## α-cristobalite SiO2(101) with 4.9 Q³ silanols/nm², C atom (in C13H17HfO4; bonded to 3 C and Hf) of the adsorbed product of the step O-Hf(MeCp)2(OMe)* + O3 → O-Hf(MeCp)(OMe)(MeCpO3)* (earlier: Hf(MeCp)2Me(OMe) binds at O-H and loses Me as CH4), 0.61 nm⁻² coverage
r2SCAN ΔSCF on r2SCAN+rVV10 geometries results
remark: its lab check passed, but had no case like this; the product may have lower forms
carbon 1s ionisation energy referred to the adsorbate-free surface's vacuum level after calibration against a single measured line: 290.54 eV